First-principles data

crystal	space group	system	functional	remark	formation enthalpy [eV per atom]
PbSn3O4	Amm2	sheet, 1 layer	SevenNet-0+D3(BJ) (machine-learned potential)	doubtful: it relaxed to a cell whose proportions differ from the given one's by over 8%	-1.25
AgCu2Sn	Pmn21	-	revPBE	doubtful: it includes the strain energy of another functional's geometry	0.13
BiCrS2Br2	Pmm2, #25	-	SevenNet-l3i5 (machine-learned potential)	doubtful: it includes the strain energy of another functional's geometry	-0.62
K4NaCl5	R-3m	-	WC	-	-2.12